PBEsol ΔSCF on r2SCAN+rVV10 geometries gives a C atom (bonded to H and 2 C; one of 5 alike) of intact adsorbed aniline on hydroxylated monoclinic HfO2 (001) facet with 7.6 μ-OH groups per nm² (coverage 0.95 per nm²) (remark: its lab check passed, but had no case like this) a binding energy Eb of the carbon 1s level with respect to the vacuum level of the surface without adsorbates (calibrated to one measured line) of 289.88 eV.
PBEsol ΔSCF on r2SCAN+rVV10 geometries predicts that a C atom (in a molecule with no bond to the surface; bonded to 3 H and N; one of 2 alike) of intact adsorbed SiMe3(NMe2) on hydroxylated (0001) surface of α-Al2O3 with a bridging OH density of 15.3 nm⁻² (coverage 0.73 per nm²) (remark: its lab check passed, but had no case like this) has a binding energy Eb of the carbon 1s level with respect to the vacuum level of the surface without adsorbates (calibrated to one measured line) of 290.36 eV.
r2SCAN ΔSCF on r2SCAN+rVV10 geometries predicts that a C atom (in C5H5; bonded to H and 2 C, and to Si of the surface) of the adsorbed product of the step Si-H* + CoCp2 → Si-C5H5* + CoH(C5H5) on Si(100)-(2×1), with one H on each dimer atom (coverage 0.85 per nm²) (remark: the product may have lower forms) has a binding energy Eb of the carbon 1s level with respect to the vacuum level of the surface without adsorbates (calibrated to one measured line) of 289.06 eV.
PBEsol ΔSCF on r2SCAN+rVV10 geometries predicts that a C atom (in C6H16HfN2; bonded to 2 H, N and C; one of 2 alike) of the adsorbed product of the step O-H* + O-Hf(NEtMe)3* → (O)2Hf(NEtMe)2* + HNEtMe (earlier: Hf(NEtMe)4 binds at O-H and loses NEtMe as HNEtMe) on amorphous Ta2O5 surface with OH at an areal density of 4.7 nm⁻² (coverage 0.79 per nm²) (remark: its lab check passed, but had no case like this; one small patch, and a learned potential made the glass; the surface is metastable, as it has a lower form; the product may have lower forms) has a binding energy Eb of the carbon 1s level with respect to the vacuum level of the surface without adsorbates (calibrated to one measured line) of 290.37 eV.
RPBE ΔSCF on r2SCAN+rVV10 geometries gives a C atom (in C6H14N; bonded to 3 H and C; one of 4 alike) of the adsorbed product of the step SiH3(NiPr2) → SiH3* + NiPr2* on W(110)-(2×1)-O (θ = 1/2, 3-fold hollow sites) (coverage 0.88 per nm²) (remark: its lab check passed, but had no case like this; the product may have lower forms) a C 1s BE (vs. EF, one-point calibration to experiment) of 284.40 eV.
PBEsol ΔSCF on r2SCAN+rVV10 geometries predicts that a C atom (bonded to 2 H and 2 C; one of 2 alike) of intact adsorbed BuSH on clean Co(0001) (coverage 1.19 per nm²) (remark: its lab check passed, but had no case like this; at best metastable, as a reacted form is lower; the hole is probably overscreened in this small cell) has a C 1s BE (vs. EF, one-point calibration to experiment) of 284.95 eV.
r2SCAN ΔSCF on r2SCAN+rVV10 geometries gives a C atom (bonded to 3 H and Si; one of 2 alike) of intact adsorbed SiMe2(NMe2)2 on bare Al(111) (coverage 0.91 per nm²) (remark: its lab check passed, but had no case like this; the hole is probably overscreened in this small cell) a C 1s BE (vs. EF, one-point calibration to experiment) of 285.06 eV.
HSE06 ΔSCF on r2SCAN+rVV10 geometries gives a C atom (in CHO2; bonded to H and 2 O) of reacted HCOOH (split into CHO2 (on In) and H (on O)) on fluorinated bixbyite In2O3(111) at a bridging F coverage of 3.4 nm⁻² (coverage 0.56 per nm²) (remark: its lab check passed, but had no case like this; other products may be lower; less sure, as electrons probably drifted into a level that the hole pulls down) a binding energy Eb of the carbon 1s level with respect to the vacuum level of the surface without adsorbates (calibrated to one measured line) of 294.56 eV.
r2SCAN ΔSCF on r2SCAN+rVV10 geometries predicts that a C atom (bonded to 2 C and Si) of intact adsorbed SiPh(OMe)3 on dried amorphous SiO2, with strained, exposed Si and 1.4 free OH per nm² (coverage 0.69 per nm²) (remark: its lab check passed, but had no case like this; one small patch, and a learned potential made the glass; the surface is metastable, as it has a lower form; at best metastable, as a reacted form is lower) has a binding energy Eb of the carbon 1s level with respect to the vacuum level of the surface without adsorbates (calibrated to one measured line) of 290.47 eV.
RPBE ΔSCF on r2SCAN+rVV10 geometries gives a C atom (bonded to H and 2 C, and to Cu of the surface) of intact adsorbed acetylacetone (enol) on clean Cu(100) (coverage 0.99 per nm²) (remark: its lab check passed, but had no case like this) a C 1s BE (vs. EF, one-point calibration to experiment) of 284.14 eV.
r2SCAN ΔSCF on r2SCAN+rVV10 geometries gives a C atom (bonded to H and 2 C, and to Zr of the surface) of intact adsorbed MgCp2 on hydroxylated monoclinic ZrO2 (-111) facet with 4.5 μ-OH groups per nm² (coverage 0.75 per nm²) (remark: its lab check passed, but had no case like this; partly dissociated, with a bond stretched by over 18%; a bond of the surface opens) a binding energy Eb of the carbon 1s level with respect to the vacuum level of the surface without adsorbates (calibrated to one measured line) of 288.01 eV.
r2SCAN ΔSCF on r2SCAN+rVV10 geometries gives a C atom (in a molecule with no bond to the surface; bonded to 3 H and C; one of 9 alike) of intact adsorbed Ta(NtBu)(NEt2)3 on (0001) surface of β-Si3N4 with NH2 and NH coverages of 6.0 and 6.0 nm⁻² (coverage 0.67 per nm²) (remark: its lab check passed, but had no case like this) a binding energy Eb of the carbon 1s level with respect to the vacuum level of the surface without adsorbates (calibrated to one measured line) of 289.13 eV.
r2SCAN ΔSCF on r2SCAN+rVV10 geometries gives a C atom (in C5H7CuO2; bonded to H and 2 C) of the adsorbed product of the step Cu(acac)2 → Cu(acac)* + acac* on clean Ir(111) (coverage 0.98 per nm²) (remark: its lab check passed, but had no case like this; the product may have lower forms; the hole is probably overscreened in this small cell; a charge-transfer final state, so the main line may lie higher) a C 1s BE (vs. EF, one-point calibration to experiment) of 283.95 eV.
HSE06 ΔSCF on r2SCAN+rVV10 geometries gives a C atom (bonded to 3 H and Al, and to Ti of the surface) of intact adsorbed AlMe3 on bare anatase-phase TiO2 (101) substrate (coverage 0.86 per nm²) (remark: its lab check passed, but had no case like this) a binding energy Eb of the carbon 1s level with respect to the vacuum level of the surface without adsorbates (calibrated to one measured line) of 288.70 eV.
PBEsol ΔSCF on r2SCAN+rVV10 geometries predicts that a C atom (bonded to H, O and 2 C) of intact adsorbed iPrOH on bare Cu2O (111) substrate (coverage 0.81 per nm²) (remark: its lab check passed, but had no case like this; another termination may be more stable; the surface is metastable, as it has a lower form; includes a rearrangement of the slab; less sure, as electrons probably drifted into a level that the hole pulls down) has a binding energy Eb of the carbon 1s level with respect to the vacuum level of the surface without adsorbates (calibrated to one measured line) of 292.22 eV.
RPBE ΔSCF on r2SCAN+rVV10 geometries predicts that a C atom (bonded to O and Ni, and to Si of the surface) of intact adsorbed Ni(CO)4 on clean NiSi(010) surface (indexed in Pnma with b as the shortest axis) (coverage 0.89 per nm²) (remark: its lab check passed, but had no case like this; the thin slab distorts; the surface is metastable, as it has a lower form; partly dissociated, with a bond stretched by over 18%; at best metastable, as a reacted form is lower) has a C 1s BE (vs. EF, one-point calibration to experiment) of 285.48 eV.